compound	system	method	remark	result
am-Ga2O3	Ga atom (bonded to 4 O; 3.40 Å from the defect) at interstitial H (charge +1; as a hydroxyl; nearest metals Ga at 2.5 Å, Ga at 2.5 Å, Ga at 2.8 Å, Ga at 2.9 Å and Ga at 3.2 Å)	r²SCAN	such values missed their lab check; a learned potential made the glass; includes a lasting rearrangement of the glass	⁷¹Ga quadrupole coupling C_Q (eQV_zz/h) -17.3 MHz; η (EFG) 0.52
H interstitial near the amorphous Al2O3/monolayer MoS2 interface	on the a-Al2O3 side, 0.4 Å from interface 1, bonds: 1 O at charge +1, 1 S at charge -1	HISS	one site in one model; one charge is only metastable; the same calculation in HSE06 missed its lab check	E(+1/-1) − E_v, 1L-MoS2 2.82 eV